## gaseous Ti(OMe)3(OSiMe3), name: trimethoxo(trimethylsiloxo)titanium
G0W0@ωB97X-D3(BJ)//ωB97X-D3(BJ) results
remark: not checked against measurements
binding energy of occupied level 1 (counted from the highest, with levels of like energy grouped): 10.0 eV
binding energy of occupied level 2 (counted from the highest, with levels of like energy grouped): 10.5 eV
binding energy of occupied level 3 (counted from the highest, with levels of like energy grouped): 10.7 eV
binding energy of occupied level 4 (counted from the highest, with levels of like energy grouped): 10.9 eV
binding energy of occupied level 5 (counted from the highest, with levels of like energy grouped): 11.2 eV
binding energy of occupied level 6 (counted from the highest, with levels of like energy grouped): 12.2 eV

## gaseous CF3CH2CH3, name: 1,1,1-trifluoropropane
G0W0@ωB97X-D3(BJ)//ωB97X-D3(BJ) results
binding energy of occupied level 1 (counted from the highest, with levels of like energy grouped): 13.3 eV
binding energy of occupied level 2 (counted from the highest, with levels of like energy grouped): 13.6 eV
binding energy of occupied level 3 (counted from the highest, with levels of like energy grouped): 13.9 eV
binding energy of occupied level 4 (counted from the highest, with levels of like energy grouped): 15.1 eV
binding energy of occupied level 5 (counted from the highest, with levels of like energy grouped): 15.1 eV
binding energy of occupied level 6 (counted from the highest, with levels of like energy grouped): 15.4 eV

## gaseous SnH3(SiMe3), name: trihydrido(trimethylsilyl)tin
G0W0@ωB97X-D3(BJ)//ωB97X-D3(BJ) results
binding energy of occupied level 1 (counted from the highest, with levels of like energy grouped): 9.4 eV

## gaseous Sc(NH2)(OiPr)2, name: amidodiisopropoxoscandium
G0W0@ωB97X-D3(BJ)//ωB97X-D3(BJ) results
remark: not checked against measurements
binding energy of occupied level 1 (counted from the highest, with levels of like energy grouped): 9.0 eV
binding energy of occupied level 2 (counted from the highest, with levels of like energy grouped): 10.0 eV
binding energy of occupied level 3 (counted from the highest, with levels of like energy grouped): 12.0 eV
binding energy of occupied level 4 (counted from the highest, with levels of like energy grouped): 12.7 eV
binding energy of occupied level 5 (counted from the highest, with levels of like energy grouped): 12.9 eV
binding energy of occupied level 6 (counted from the highest, with levels of like energy grouped): 13.3 eV

## gaseous V(NtBu)I3, name: (tert-butylimido)triiodovanadium
G0W0@ωB97X-D3(BJ)//ωB97X-D3(BJ) results
remark: not checked against measurements
binding energy of occupied level 1 (counted from the highest, with levels of like energy grouped): 9.1 eV
binding energy of occupied level 2 (counted from the highest, with levels of like energy grouped): 9.1 eV
binding energy of occupied level 3 (counted from the highest, with levels of like energy grouped): 10.2 eV
binding energy of occupied level 4 (counted from the highest, with levels of like energy grouped): 10.3 eV
binding energy of occupied level 5 (counted from the highest, with levels of like energy grouped): 10.7 eV
binding energy of occupied level 6 (counted from the highest, with levels of like energy grouped): 11.4 eV

## gaseous MnO(OH), name: hydroxooxomanganese
G0W0@ωB97X-D3(BJ)//ωB97X-D3(BJ) results
remark: not checked against measurements; spin-contaminated
binding energy of occupied level 1 (counted from the highest, with levels of like energy grouped): 10.1 eV
binding energy of occupied level 2 (counted from the highest, with levels of like energy grouped): 10.5 eV
binding energy of occupied level 3 (counted from the highest, with levels of like energy grouped): 10.9 eV
binding energy of occupied level 4 (counted from the highest, with levels of like energy grouped): 11.6 eV
binding energy of occupied level 5 (counted from the highest, with levels of like energy grouped): 11.9 eV
binding energy of occupied level 6 (counted from the highest, with levels of like energy grouped): 12.8 eV

## gaseous SiHBrI, name: bromoiodosilyl radical
G0W0@ωB97X-D3(BJ)//ωB97X-D3(BJ) results
remark: not checked against measurements
binding energy of occupied level 1 (counted from the highest, with levels of like energy grouped): 8.7 eV
binding energy of occupied level 2 (counted from the highest, with levels of like energy grouped): 10.2 eV
binding energy of occupied level 3 (counted from the highest, with levels of like energy grouped): 10.6 eV
binding energy of occupied level 4 (counted from the highest, with levels of like energy grouped): 11.1 eV
binding energy of occupied level 5 (counted from the highest, with levels of like energy grouped): 11.6 eV
binding energy of occupied level 6 (counted from the highest, with levels of like energy grouped): 12.0 eV

## gaseous MoO2HCl, name: chlorohydridodioxomolybdenum
G0W0@ωB97X-D3(BJ)//ωB97X-D3(BJ) results
remark: not checked against measurements
binding energy of occupied level 1 (counted from the highest, with levels of like energy grouped): 12.3 eV
binding energy of occupied level 2 (counted from the highest, with levels of like energy grouped): 12.4 eV
binding energy of occupied level 3 (counted from the highest, with levels of like energy grouped): 12.7 eV
binding energy of occupied level 4 (counted from the highest, with levels of like energy grouped): 12.7 eV
binding energy of occupied level 5 (counted from the highest, with levels of like energy grouped): 13.5 eV
binding energy of occupied level 6 (counted from the highest, with levels of like energy grouped): 14.2 eV

## gaseous CoCp, name: (cyclopentadienyl)cobalt
G0W0@ωB97X-D3(BJ)//ωB97X-D3(BJ) results
remark: not checked against measurements
binding energy of occupied level 1 (counted from the highest, with levels of like energy grouped): 6.6 eV
binding energy of occupied level 2 (counted from the highest, with levels of like energy grouped): 7.3 eV
binding energy of occupied level 3 (counted from the highest, with levels of like energy grouped): 7.7 eV
binding energy of occupied level 4 (counted from the highest, with levels of like energy grouped): 8.2 eV
binding energy of occupied level 5 (counted from the highest, with levels of like energy grouped): 8.6 eV
binding energy of occupied level 6 (counted from the highest, with levels of like energy grouped): 8.8 eV

## gaseous WCl4(OiPr)2, name: tetrachlorodiisopropoxotungsten
G0W0@ωB97X-D3(BJ)//ωB97X-D3(BJ) results
remark: not checked against measurements
binding energy of occupied level 1 (counted from the highest, with levels of like energy grouped): 10.3 eV
binding energy of occupied level 2 (counted from the highest, with levels of like energy grouped): 10.7 eV
binding energy of occupied level 3 (counted from the highest, with levels of like energy grouped): 10.8 eV
binding energy of occupied level 4 (counted from the highest, with levels of like energy grouped): 10.9 eV
binding energy of occupied level 5 (counted from the highest, with levels of like energy grouped): 11.1 eV
binding energy of occupied level 6 (counted from the highest, with levels of like energy grouped): 11.2 eV

## gaseous Pt(C2H4)(CO)2, name: dicarbonyl(ethylene)platinum
G0W0@ωB97X-D3(BJ)//ωB97X-D3(BJ) results
remark: not checked against measurements
binding energy of occupied level 1 (counted from the highest, with levels of like energy grouped): 9.2 eV
binding energy of occupied level 2 (counted from the highest, with levels of like energy grouped): 9.6 eV
binding energy of occupied level 3 (counted from the highest, with levels of like energy grouped): 9.9 eV
binding energy of occupied level 4 (counted from the highest, with levels of like energy grouped): 10.1 eV
binding energy of occupied level 5 (counted from the highest, with levels of like energy grouped): 11.5 eV
binding energy of occupied level 6 (counted from the highest, with levels of like energy grouped): 13.1 eV

## gaseous Nb(OEt)5, name: pentaethoxoniobium
G0W0@ωB97X-D3(BJ)//ωB97X-D3(BJ) results
remark: not checked against measurements
binding energy of occupied level 1 (counted from the highest, with levels of like energy grouped): 9.8 eV
binding energy of occupied level 2 (counted from the highest, with levels of like energy grouped): 10.0 eV
binding energy of occupied level 3 (counted from the highest, with levels of like energy grouped): 10.2 eV
binding energy of occupied level 4 (counted from the highest, with levels of like energy grouped): 10.6 eV
binding energy of occupied level 5 (counted from the highest, with levels of like energy grouped): 11.1 eV
binding energy of occupied level 6 (counted from the highest, with levels of like energy grouped): 11.3 eV

## gaseous GeF4(thf), name: tetrafluoro(tetrahydrofuran)germanium
G0W0@ωB97X-D3(BJ)//ωB97X-D3(BJ) results
binding energy of occupied level 1 (counted from the highest, with levels of like energy grouped): 11.8 eV
binding energy of occupied level 2 (counted from the highest, with levels of like energy grouped): 13.2 eV
binding energy of occupied level 3 (counted from the highest, with levels of like energy grouped): 13.4 eV
binding energy of occupied level 4 (counted from the highest, with levels of like energy grouped): 13.8 eV
binding energy of occupied level 5 (counted from the highest, with levels of like energy grouped): 14.0 eV
binding energy of occupied level 6 (counted from the highest, with levels of like energy grouped): 14.1 eV

## gaseous BBr3(SMe2), name: tribromo(dimethyl sulfide)boron
G0W0@ωB97X-D3(BJ)//ωB97X-D3(BJ) results
binding energy of occupied level 1 (counted from the highest, with levels of like energy grouped): 9.6 eV
binding energy of occupied level 2 (counted from the highest, with levels of like energy grouped): 10.0 eV
binding energy of occupied level 3 (counted from the highest, with levels of like energy grouped): 10.2 eV
binding energy of occupied level 4 (counted from the highest, with levels of like energy grouped): 10.6 eV
binding energy of occupied level 5 (counted from the highest, with levels of like energy grouped): 11.7 eV
binding energy of occupied level 6 (counted from the highest, with levels of like energy grouped): 12.8 eV

## gaseous SiMe(OMe)2, name: dimethoxo(methyl)silicon
G0W0@ωB97X-D3(BJ)//ωB97X-D3(BJ) results
remark: not checked against measurements
binding energy of occupied level 1 (counted from the highest, with levels of like energy grouped): 7.7 eV
binding energy of occupied level 2 (counted from the highest, with levels of like energy grouped): 10.7 eV
binding energy of occupied level 3 (counted from the highest, with levels of like energy grouped): 11.4 eV
binding energy of occupied level 4 (counted from the highest, with levels of like energy grouped): 11.5 eV
binding energy of occupied level 5 (counted from the highest, with levels of like energy grouped): 11.7 eV
binding energy of occupied level 6 (counted from the highest, with levels of like energy grouped): 11.7 eV

## gaseous SnH3, name: tin trihydride
G0W0@ωB97X-D3(BJ)//ωB97X-D3(BJ) results
remark: not checked against measurements
binding energy of occupied level 1 (counted from the highest, with levels of like energy grouped): 8.5 eV
binding energy of occupied level 2 (counted from the highest, with levels of like energy grouped): 11.7 eV
binding energy of occupied level 3 (counted from the highest, with levels of like energy grouped): 12.0 eV
binding energy of occupied level 4 (counted from the highest, with levels of like energy grouped): 16.4 eV
binding energy of occupied level 5 (counted from the highest, with levels of like energy grouped): 17.1 eV

## gaseous SbOCl2, name: dichlorooxoantimony
G0W0@ωB97X-D3(BJ)//ωB97X-D3(BJ) results
remark: not checked against measurements
binding energy of occupied level 1 (counted from the highest, with levels of like energy grouped): 11.0 eV
binding energy of occupied level 2 (counted from the highest, with levels of like energy grouped): 11.7 eV
binding energy of occupied level 3 (counted from the highest, with levels of like energy grouped): 11.9 eV
binding energy of occupied level 4 (counted from the highest, with levels of like energy grouped): 12.1 eV
binding energy of occupied level 5 (counted from the highest, with levels of like energy grouped): 12.4 eV
binding energy of occupied level 6 (counted from the highest, with levels of like energy grouped): 12.5 eV

## gaseous H2SO4, name: sulfuric acid
G0W0@ωB97X-D3(BJ)//ωB97X-D3(BJ) results
binding energy of occupied level 1 (counted from the highest, with levels of like energy grouped): 12.6 eV
binding energy of occupied level 2 (counted from the highest, with levels of like energy grouped): 13.0 eV
binding energy of occupied level 3 (counted from the highest, with levels of like energy grouped): 14.3 eV
binding energy of occupied level 4 (counted from the highest, with levels of like energy grouped): 15.3 eV
binding energy of occupied level 5 (counted from the highest, with levels of like energy grouped): 15.9 eV
binding energy of occupied level 6 (counted from the highest, with levels of like energy grouped): 17.3 eV

## gaseous HfCl3(OtBu), name: (tert-butoxo)trichlorohafnium
G0W0@ωB97X-D3(BJ)//ωB97X-D3(BJ) results
remark: not checked against measurements
binding energy of occupied level 1 (counted from the highest, with levels of like energy grouped): 11.2 eV
binding energy of occupied level 2 (counted from the highest, with levels of like energy grouped): 11.6 eV
binding energy of occupied level 3 (counted from the highest, with levels of like energy grouped): 12.0 eV
binding energy of occupied level 4 (counted from the highest, with levels of like energy grouped): 12.4 eV
binding energy of occupied level 5 (counted from the highest, with levels of like energy grouped): 12.9 eV
binding energy of occupied level 6 (counted from the highest, with levels of like energy grouped): 13.3 eV

## gaseous SbCl3(PMe3), name: trichloro(trimethylphosphine)antimony
G0W0@ωB97X-D3(BJ)//ωB97X-D3(BJ) results
binding energy of occupied level 1 (counted from the highest, with levels of like energy grouped): 8.9 eV

## gaseous Mo(Me-amd)2, name: bis(N,N'-dimethylacetamidinato)molybdenum
G0W0@ωB97X-D3(BJ)//ωB97X-D3(BJ) results
remark: not checked against measurements
binding energy of occupied level 1 (counted from the highest, with levels of like energy grouped): 5.9 eV
binding energy of occupied level 2 (counted from the highest, with levels of like energy grouped): 6.3 eV
binding energy of occupied level 3 (counted from the highest, with levels of like energy grouped): 6.7 eV
binding energy of occupied level 4 (counted from the highest, with levels of like energy grouped): 6.9 eV
binding energy of occupied level 5 (counted from the highest, with levels of like energy grouped): 7.4 eV
binding energy of occupied level 6 (counted from the highest, with levels of like energy grouped): 7.7 eV

## gaseous SiMe2Ph, name: dimethyl(phenyl)silicon
G0W0@ωB97X-D3(BJ)//ωB97X-D3(BJ) results
remark: not checked against measurements
binding energy of occupied level 1 (counted from the highest, with levels of like energy grouped): 7.2 eV
binding energy of occupied level 2 (counted from the highest, with levels of like energy grouped): 9.2 eV
binding energy of occupied level 3 (counted from the highest, with levels of like energy grouped): 9.5 eV
binding energy of occupied level 4 (counted from the highest, with levels of like energy grouped): 10.7 eV
binding energy of occupied level 5 (counted from the highest, with levels of like energy grouped): 11.1 eV
binding energy of occupied level 6 (counted from the highest, with levels of like energy grouped): 12.2 eV

## gaseous As(OH)3, name: trihydroxyarsine
G0W0@ωB97X-D3(BJ)//ωB97X-D3(BJ) results
binding energy of occupied level 1 (counted from the highest, with levels of like energy grouped): 10.8 eV
binding energy of occupied level 2 (counted from the highest, with levels of like energy grouped): 11.8 eV
binding energy of occupied level 3 (counted from the highest, with levels of like energy grouped): 12.4 eV
binding energy of occupied level 4 (counted from the highest, with levels of like energy grouped): 12.8 eV
binding energy of occupied level 5 (counted from the highest, with levels of like energy grouped): 13.7 eV
binding energy of occupied level 6 (counted from the highest, with levels of like energy grouped): 14.4 eV

## gaseous MgPh2, name: diphenylmagnesium
G0W0@ωB97X-D3(BJ)//ωB97X-D3(BJ) results
binding energy of occupied level 1 (counted from the highest, with levels of like energy grouped): 8.9 eV